Calculated properties

## [Pb(SO4)2(H2O)3]²⁻ in aqueous solution, roughly square pyramidal, singlet, ligand bound by 2 sulfuryl O; ligand, in any protonation state: sulfate
ωB97M-V/SMD//B3LYP-D4 with no outer waters results
net atomic charge of lead from intrinsic atomic orbitals: 1.27 e
⟨q_IAO(SO4)⟩ per ligand: -1.65 e
mean net charge per inner-sphere water molecule in the intrinsic atomic orbital basis: 0.01 e
intrinsic atomic orbital (IAO) charge of the most positive hydrogen: 0.411 e